Computed values

According to RPBE + transition-state theory with a kT/h prefactor, an O vacancy near the interface of amorphous HfO2 on amorphous In2O3 (0.6 Å into the amorphous In2O3 from interface 1, total charge 0, reaction: the O vacancy + H2 → 2 H on its cations) (remark: one path at one site in one model; not checked against measurements) has a log10 of the forward rate constant (s⁻¹) from the ZPE-corrected barrier at 125 °C of -0.5, a log10 of the forward rate constant (s⁻¹) from the ZPE-corrected barrier at 400 °C of 5.2, a common logarithm of the zero-point-corrected back-reaction rate in s⁻¹ at 125 °C of 4.6 and a common logarithm of the zero-point-corrected back-reaction rate in s⁻¹ at 400 °C of 8.2.

According to r2SCAN + transition-state theory with a kT/h prefactor, a regular Si-O bond near the interface of amorphous La2O3 on amorphous SiO2 (2.7 Å into the amorphous SiO2 from interface 1, total charge 0, reaction: Si-O + H2 → Si-H + H-O) (remark: one path at one site in one model; may include a change elsewhere in the stack; not checked against measurements) has a log10 of the forward rate constant (s⁻¹) from the ZPE-corrected barrier at 125 °C of -10.6, a log10 of the forward rate constant (s⁻¹) from the ZPE-corrected barrier at 400 °C of -0.8, a common logarithm of the zero-point-corrected back-reaction rate in s⁻¹ at 125 °C of -7.7 and a common logarithm of the zero-point-corrected back-reaction rate in s⁻¹ at 400 °C of 0.9.

At the RPBE + transition-state theory with a kT/h prefactor level, a Ge_2Si≡Ge• centre near the interface of SiO2 on relaxed Si0.25Ge0.75(001) (0.5 Å into the Si0.25Ge0.75 from interface 2, total charge 0, reaction: Ge• + H2O → Ge-OH + H) (remark: one path at one site in one model; the released atom ends up bonded, not free; not checked against measurements) shows a log10 of the forward rate constant (s⁻¹) from the ZPE-corrected barrier at 125 °C of -1.0, a log10 of the forward rate constant (s⁻¹) from the ZPE-corrected barrier at 400 °C of 4.9, a common logarithm of the zero-point-corrected back-reaction rate in s⁻¹ at 125 °C of 6.3 and a common logarithm of the zero-point-corrected back-reaction rate in s⁻¹ at 400 °C of 9.2.

According to r2SCAN+rVV10 + transition-state theory with a kT/h prefactor, a C dangling bond (backed by three Si) near the interface of SiO2 on the polar faces of 4H-SiC (0.8 Å into the 4H-SiC from interface 2, the C face, (000-1), of 4H-SiC against SiO2, total charge 0, reaction: C-H + H2O → C-OH + H2) (remark: one path at one site in one model; the reactants have a lower arrangement; not checked against measurements) has a log10 of the forward rate constant (s⁻¹) from the ZPE-corrected barrier at 125 °C of -60.5 and a log10 of the forward rate constant (s⁻¹) from the ZPE-corrected barrier at 400 °C of -30.3.

According to r2SCAN+rVV10 + transition-state theory with a kT/h prefactor, regular network Ga-O bond near the interface of a-InGaZnO4 with an a-HfO2 overlayer (1.4 Å into the amorphous InGaZnO4 from interface 2, total charge 0, reaction: among the atoms of Ga-O + H2, a step that breaks Ga-O and H-H and forms Ga-O, In-H, Zn-O and O-H) (remark: one path at one site in one model; a more direct path may be much lower; not checked against measurements) has a log10 of the forward rate constant (s⁻¹) from the ZPE-corrected barrier at 125 °C of 2.6, a log10 of the forward rate constant (s⁻¹) from the ZPE-corrected barrier at 400 °C of 7.0, a common logarithm of the zero-point-corrected back-reaction rate in s⁻¹ at 125 °C of 1.7 and a common logarithm of the zero-point-corrected back-reaction rate in s⁻¹ at 400 °C of 6.5.

According to HSE06 + transition-state theory with a kT/h prefactor, vacant O site near the boundary between non-crystalline ZrO2 and non-crystalline SiO2 (5.6 Å into the amorphous ZrO2 from interface 1, total charge +1, reaction: H in the O vacancy → the vacancy + H on a nearby anion) (remark: one path at one site in one model; not checked against measurements) has a log10 of the forward rate constant (s⁻¹) from the ZPE-corrected barrier at 125 °C of -20.1 and a log10 of the forward rate constant (s⁻¹) from the ZPE-corrected barrier at 400 °C of -6.4.

At the HISS + transition-state theory with a kT/h prefactor level, vacant O site near the boundary between non-crystalline Al2O3 and non-crystalline InGa3Zn2O8 (2.0 Å into the amorphous Al2O3 from interface 1, total charge +2, reaction: H in the O vacancy + H on a nearby anion → the vacancy + H2) (remark: one path at one site in one model; not checked against measurements) shows a log10 of the forward rate constant (s⁻¹) from the ZPE-corrected barrier at 125 °C of -8.7, a log10 of the forward rate constant (s⁻¹) from the ZPE-corrected barrier at 400 °C of 0.3, a common logarithm of the zero-point-corrected back-reaction rate in s⁻¹ at 125 °C of 5.4 and a common logarithm of the zero-point-corrected back-reaction rate in s⁻¹ at 400 °C of 8.7.

At the HSE06 + transition-state theory with a kT/h prefactor level, an O vacancy near the interface of a-Al2O3 on In2O3(001) in the bixbyite (Ia-3) structure (1.2 Å into the amorphous Al2O3 from interface 1, total charge +2, reaction: H in the O vacancy + H on a nearby anion → the vacancy + H2) (remark: one path at one site in one model; the reactants have a lower arrangement; not checked against measurements) shows a log10 of the forward rate constant (s⁻¹) from the ZPE-corrected barrier at 125 °C of 5.2 and a log10 of the forward rate constant (s⁻¹) from the ZPE-corrected barrier at 400 °C of 8.6.

At the HISS + transition-state theory with a kT/h prefactor level, an O vacancy near the interface of Al2O3 on Al0.25Ga0.75N(0001) (2.7 Å into the amorphous Al2O3 from interface 1, the Ga face, (0001), of Al0.25Ga0.75N against Al2O3, total charge +1, reaction: H in the O vacancy → the vacancy + H on a nearby anion) (remark: one path at one site in one model; not checked against measurements) shows a log10 of the forward rate constant (s⁻¹) from the ZPE-corrected barrier at 125 °C of -19.4, a log10 of the forward rate constant (s⁻¹) from the ZPE-corrected barrier at 400 °C of -6.0, a common logarithm of the zero-point-corrected back-reaction rate in s⁻¹ at 125 °C of 10.0 and a common logarithm of the zero-point-corrected back-reaction rate in s⁻¹ at 400 °C of 11.4.

According to r2SCAN + transition-state theory with a kT/h prefactor, regular network Ga-O bond near the interface of a-InGaZnO4 with an a-Al2O3 overlayer (1.1 Å into the amorphous InGaZnO4 from interface 2, total charge 0, reaction: Ga-O + H2 → Ga-H + H-O) (remark: one path at one site in one model; may include a change elsewhere in the stack; the bonds that change differ from those named; not checked against measurements) has a log10 of the forward rate constant (s⁻¹) from the ZPE-corrected barrier at 125 °C of 6.1 and a log10 of the forward rate constant (s⁻¹) from the ZPE-corrected barrier at 400 °C of 9.1.

At the r2SCAN+rVV10 + transition-state theory with a kT/h prefactor level, a regular Hf-O bond near the interface of amorphous HfO2 on amorphous InGa3Zn2O8 (3.0 Å into the amorphous HfO2 from interface 1, total charge 0, reaction: Hf-O + H2 → Hf-H + H-O) (remark: one path at one site in one model; the reactants have a lower arrangement; not checked against measurements) shows a log10 of the forward rate constant (s⁻¹) from the ZPE-corrected barrier at 125 °C of 8.8 and a log10 of the forward rate constant (s⁻¹) from the ZPE-corrected barrier at 400 °C of 10.7.

At the HSE06 + transition-state theory with a kT/h prefactor level, an O vacancy near the interface of amorphous Al2O3 on amorphous In3GaZn2O8 (1.4 Å into the amorphous Al2O3 from interface 2, total charge +1, reaction: H in the O vacancy → the vacancy + H on a nearby anion) (remark: one path at one site in one model; not checked against measurements) shows a log10 of the forward rate constant (s⁻¹) from the ZPE-corrected barrier at 125 °C of -11.6 and a log10 of the forward rate constant (s⁻¹) from the ZPE-corrected barrier at 400 °C of -1.4.

At the HSE06 + transition-state theory with a kT/h prefactor level, a near-interface N dangling bond back-bonded to two Si for Si3N4 on Si(001) (1.6 Å into the amorphous Si3N4 from interface 2, total charge +1, reaction: N-H → bare N + H in a nearby bond) (remark: one path at one site in one model; a carrier stays in the bands, so the reacting atoms have another charge; not checked against measurements) shows a log10 of the forward rate constant (s⁻¹) from the ZPE-corrected barrier at 125 °C of -26.3 and a log10 of the forward rate constant (s⁻¹) from the ZPE-corrected barrier at 400 °C of -10.0.

At the RPBE + transition-state theory with a kT/h prefactor level, a regular Al-O bond near the interface of Al2O3 on As-terminated In0.5Ga0.5As(001) (1.0 Å into the amorphous Al2O3 from interface 1, the upper As-terminated (001) face of In0.5Ga0.5As against Al2O3, total charge 0, reaction: Al-O + H2O → Al-OH + H-O) (remark: one path at one site in one model; the bonds that change differ from those named; the reactants have a lower arrangement; not checked against measurements) shows a log10 of the forward rate constant (s⁻¹) from the ZPE-corrected barrier at 125 °C of 3.2 and a log10 of the forward rate constant (s⁻¹) from the ZPE-corrected barrier at 400 °C of 7.4.

According to HSE06 + transition-state theory with a kT/h prefactor, a Ga dangling bond (two As and one O neighbours) near the interface of Al2O3 on Ga-terminated GaAs(001) (0.8 Å into the GaAs from interface 1, the upper cation-terminated (001) face of GaAs against Al2O3, total charge +1, reaction: Ga-H + H in a bond of the channel → bare Ga + H2) (remark: one path at one site in one model; the bonds that change differ from those named; the reactants have a lower arrangement; not checked against measurements) has a log10 of the forward rate constant (s⁻¹) from the ZPE-corrected barrier at 125 °C of 2.1 and a log10 of the forward rate constant (s⁻¹) from the ZPE-corrected barrier at 400 °C of 6.8.

At the RPBE + transition-state theory with a kT/h prefactor level, a Si dangling bond (backed by two Ge and one Si) near the interface of HfO2/SiO2 on Si0.75Ge0.25(001) strained to Si (0.6 Å into the Si0.75Ge0.25 from interface 4, the lower (001) face of Si0.75Ge0.25 against SiO2, total charge 0, reaction: Si• + H2 → Si-H + H) (remark: one path at one site in one model; the released atom ends up bonded, not free; an end point may not be fully relaxed; the same calculation in HSE06 missed its lab check) shows a log10 of the forward rate constant (s⁻¹) from the ZPE-corrected barrier at 125 °C of 1.2 and a log10 of the forward rate constant (s⁻¹) from the ZPE-corrected barrier at 400 °C of 6.2.